[r2SCAN] interstitial boron impurity at the (131) twin interface in C54 TiSi2, 1.37 solute atoms per square nanometre, a-axis shortest, c-axis longest (remark: not checked against measurements): segregation energy from the same sort of site in bulk TiSi2 (negative if bound) (most stable site) = -0.32 eV